First-principles data

r²SCAN predicts that Cd<sub>15</sub>SnGe<sub>16</sub>N<sub>32</sub> (P1, No. 1) (temperature: 300, carriers: holes, doping: 19) has an effective polar optical phonon energy ħω_po of 53 meV and an input longitudinal modulus for the AMSET calculation of 252 GPa.
r²SCAN gives AuInSe<sub>2</sub> (gold indium selenide) (I-42m, No. 121) (temperature: 300, carriers: electrons, doping: 19) an effective polar optical phonon energy ħω_po of 15 meV and an input longitudinal modulus for the AMSET calculation of 34 GPa.